We ran DFT-HSE06 on Mg₃CuO₄ [I4/mmm, #139] and found that its highest vibration at Γ, without the longitudinal shift, in HSE06 is 543 cm⁻¹, its strength of the strongest infrared line in HSE06 is 2062 km/mol per formula unit, its strength per volume of all the infrared lines in HSE06 is 65.70 km/mol per Å³, its share of the strongest infrared line in the strength of all, in HSE06 is 42 % and its frequency of the strongest infrared line in HSE06 is 421 cm⁻¹.